crystal	symmetry	method	result
orthorhombic BaYNi10	Pmmm, No. 47	r2SCAN meta-GGA	energy of formation -0.08 eV per atom
orthorhombic Ba7Se5S	Cmcm, No. 63	r2SCAN+rVV10	volume 36.8 Å³ per atom
tetragonal Ca3In12Sn	P4/mmm, No. 123	r2SCAN meta-GGA	electrons per atom (filled shells, Sn 5p) 2.2; band centre from the Fermi level (filled shells, Sn 5p) -3.39 eV
La2Ti3O9	I23	r2SCAN meta-GGA	volume 13.3 Å³ per atom
tetragonal MgZr4Rh	P4/mmm, No. 123	r2SCAN meta-GGA	volume 21.3 Å³ per atom
NbFe4Al	F-43m	r2SCAN meta-GGA	colour CIELAB (L*) 80; colour CIELAB (a*) -2; colour CIELAB (b*) 1; colour CIELAB (C*) 3
rhombohedral Li3Al2	R-3m, No. 166	r2SCAN meta-GGA	electrons per atom (filled shells, Al 3p) 2.8; band centre from the Fermi level (filled shells, Al 3p) -2.36 eV
triclinic IrICl2	P-1, No. 2	HSE06 hybrid DFT	theoretical band gap 2.63 eV